According to r2SCAN + spin-orbit coupling, KCaSbCl6 in #149 has a spin splitting ΔEVB of 7 meV and an energy separation of the spin-split conduction bands of 220 meV. At the r2SCAN + spin-orbit coupling level, Li2U3V2O15 in #141 shows a spin splitting ΔEVB of 0.00 meV, a coefficient α of the SOC-induced valence-band spin splitting of 0.00 eV Å, an energy separation of the spin-split conduction bands of 0.00 meV and a CB spin-splitting coefficient α of 0.00 eV Å. According to r2SCAN + spin-orbit coupling, Cu2ZrTeSeS in #12 has a spin splitting ΔEVB of 0.00 meV, a coefficient α of the SOC-induced valence-band spin splitting of 0.00 eV Å, an energy separation of the spin-split conduction bands of 0.00 meV and a CB spin-splitting coefficient α of 0.00 eV Å. At the r2SCAN + spin-orbit coupling level, SrYCuS3 in #11 shows a spin splitting ΔEVB of 0.00 meV, a coefficient α of the SOC-induced valence-band spin splitting of 0.00 eV Å, an energy separation of the spin-split conduction bands of 0.00 meV and a CB spin-splitting coefficient α of 0.00 eV Å. At the r2SCAN + spin-orbit coupling level, LiAgGeF6 in P-31c shows a spin splitting ΔEVB of 0.00 meV, a coefficient α of the SOC-induced valence-band spin splitting of 0.00 eV Å, an energy separation of the spin-split conduction bands of 0.00 meV and a CB spin-splitting coefficient α of 0.00 eV Å. According to r2SCAN + spin-orbit coupling, Rb2MgTe2 in Ibam has a spin splitting ΔEVB of 0.00 meV, a coefficient α of the SOC-induced valence-band spin splitting of 0.00 eV Å, an energy separation of the spin-split conduction bands of 0.00 meV and a CB spin-splitting coefficient α of 0.00 eV Å. At the r2SCAN + spin-orbit coupling level, HfTiSnO6 in #102 shows a spin splitting ΔEVB of 0.00 meV and an energy separation of the spin-split conduction bands of 0.00 meV. According to r2SCAN + spin-orbit coupling, Ag2ClF in #64 has a spin splitting ΔEVB of 0.00 meV, a coefficient α of the SOC-induced valence-band spin splitting of 0.00 eV Å, an energy separation of the spin-split conduction bands of 0.00 meV and a CB spin-splitting coefficient α of 0.00 eV Å. According to r2SCAN + spin-orbit coupling, C19H19FeN in #4 has a spin splitting ΔEVB of 0.00 meV and an energy separation of the spin-split conduction bands of 0.00 meV. At the r2SCAN + spin-orbit coupling level, K2ThSe3 in #12 shows a spin splitting ΔEVB of 0.00 meV, a coefficient α of the SOC-induced valence-band spin splitting of 0.00 eV Å, an energy separation of the spin-split conduction bands of 0.00 meV and a CB spin-splitting coefficient α of 0.00 eV Å. At the r2SCAN + spin-orbit coupling level, CH3N5OZn in #57 shows a spin splitting ΔEVB of 0.00 meV, a coefficient α of the SOC-induced valence-band spin splitting of 0.00 eV Å, an energy separation of the spin-split conduction bands of 0.00 meV and a CB spin-splitting coefficient α of 0.00 eV Å. At the r2SCAN + spin-orbit coupling level, K(HF)(H2PO4) in #14 shows a spin splitting ΔEVB of 0.00 meV, a coefficient α of the SOC-induced valence-band spin splitting of 0.00 eV Å, an energy separation of the spin-split conduction bands of 0.00 meV and a CB spin-splitting coefficient α of 0.00 eV Å. According to r2SCAN + spin-orbit coupling, barium cadmium niobate in #164 has a spin splitting ΔEVB of 0.00 meV, a coefficient α of the SOC-induced valence-band spin splitting of 0.00 eV Å, an energy separation of the spin-split conduction bands of 0.00 meV and a CB spin-splitting coefficient α of 0.00 eV Å. At the r2SCAN + spin-orbit coupling level, BaAg2SnSe2S2 in #5 shows a spin splitting ΔEVB of 0.00 meV, an energy separation of the spin-split conduction bands of 0.00 meV and a CB spin-splitting coefficient α of 0.09 eV Å. At the r2SCAN + spin-orbit coupling level, C14H18O10S2 in P-1 shows a spin splitting ΔEVB of 0.00 meV, a coefficient α of the SOC-induced valence-band spin splitting of 0.00 eV Å, an energy separation of the spin-split conduction bands of 0.00 meV and a CB spin-splitting coefficient α of 0.00 eV Å. According to r2SCAN + spin-orbit coupling, BaSbF5 in Pbcm has a spin splitting ΔEVB of 0.00 meV, a coefficient α of the SOC-induced valence-band spin splitting of 0.00 eV Å, an energy separation of the spin-split conduction bands of 0.00 meV and a CB spin-splitting coefficient α of 0.00 eV Å. At the r2SCAN + spin-orbit coupling level, SiH2SeS in #1 shows a spin splitting ΔEVB of 1 meV, a coefficient α of the SOC-induced valence-band spin splitting of 0.09 eV Å and an energy separation of the spin-split conduction bands of 0.00 meV. According to r2SCAN + spin-orbit coupling, Rb3K3SrI8 in #166 has a spin splitting ΔEVB of 0.00 meV, a coefficient α of the SOC-induced valence-band spin splitting of 0.00 eV Å, an energy separation of the spin-split conduction bands of 0.00 meV and a CB spin-splitting coefficient α of 0.00 eV Å. According to r2SCAN + spin-orbit coupling, C5H5N3O4 in P21/c has a spin splitting ΔEVB of 0.00 meV, a coefficient α of the SOC-induced valence-band spin splitting of 0.00 eV Å, an energy separation of the spin-split conduction bands of 0.00 meV and a CB spin-splitting coefficient α of 0.00 eV Å. According to r2SCAN + spin-orbit coupling, LuB6O9(OH)3 in R3c has a spin splitting ΔEVB of 3 meV and an energy separation of the spin-split conduction bands of 0.00 meV. According to r2SCAN + spin-orbit coupling, InAsO4·H2O in #2 has a spin splitting ΔEVB of 0.00 meV, a coefficient α of the SOC-induced valence-band spin splitting of 0.00 eV Å, an energy separation of the spin-split conduction bands of 0.00 meV and a CB spin-splitting coefficient α of 0.00 eV Å. According to r2SCAN + spin-orbit coupling, TlTaV2O8 in #62 has a spin splitting ΔEVB of 0.00 meV, a coefficient α of the SOC-induced valence-band spin splitting of 0.00 eV Å, an energy separation of the spin-split conduction bands of 0.00 meV and a CB spin-splitting coefficient α of 0.00 eV Å. At the r2SCAN + spin-orbit coupling level, Li2BeB2O5 in #15 shows a spin splitting ΔEVB of 0.00 meV, a coefficient α of the SOC-induced valence-band spin splitting of 0.00 eV Å, an energy separation of the spin-split conduction bands of 0.00 meV and a CB spin-splitting coefficient α of 0.00 eV Å. According to r2SCAN + spin-orbit coupling, W3MoTe4Se4 in P3m1 has a spin splitting ΔEVB of 8 meV and an energy separation of the spin-split conduction bands of 18 meV. At the r2SCAN + spin-orbit coupling level, YAuSe2 in #40 shows a spin splitting ΔEVB of 35 meV, a coefficient α of the SOC-induced valence-band spin splitting of 0.36 eV Å and an energy separation of the spin-split conduction bands of 120 meV. At the r2SCAN + spin-orbit coupling level, C9H6Br3N in P-1 shows a spin splitting ΔEVB of 0.00 meV, a coefficient α of the SOC-induced valence-band spin splitting of 0.00 eV Å, an energy separation of the spin-split conduction bands of 0.00 meV and a CB spin-splitting coefficient α of 0.00 eV Å. According to r2SCAN + spin-orbit coupling, KAc(SO4)2 in #2 has a spin splitting ΔEVB of 0.00 meV, a coefficient α of the SOC-induced valence-band spin splitting of 0.00 eV Å, an energy separation of the spin-split conduction bands of 0.00 meV and a CB spin-splitting coefficient α of 0.00 eV Å. At the r2SCAN + spin-orbit coupling level, Na2TiPoO6 in #146 shows a spin splitting ΔEVB of 12 meV and an energy separation of the spin-split conduction bands of 0.00 meV. At the r2SCAN + spin-orbit coupling level, RhPS in #29 shows a spin splitting ΔEVB of 38 meV and an energy separation of the spin-split conduction bands of 26 meV. According to r2SCAN + spin-orbit coupling, calcium selenate in #63 has a spin splitting ΔEVB of 0.00 meV, a coefficient α of the SOC-induced valence-band spin splitting of 0.00 eV Å, an energy separation of the spin-split conduction bands of 0.00 meV and a CB spin-splitting coefficient α of 0.00 eV Å. According to r2SCAN + spin-orbit coupling, YVRh2Bi2 in #31 has a spin splitting ΔEVB of 23 meV, a coefficient α of the SOC-induced valence-band spin splitting of 0.41 eV Å, an energy separation of the spin-split conduction bands of 29 meV and a CB spin-splitting coefficient α of 0.42 eV Å. According to r2SCAN + spin-orbit coupling, BaBi2B4O10 in #14 has a spin splitting ΔEVB of 0.00 meV, a coefficient α of the SOC-induced valence-band spin splitting of 0.00 eV Å, an energy separation of the spin-split conduction bands of 0.00 meV and a CB spin-splitting coefficient α of 0.00 eV Å.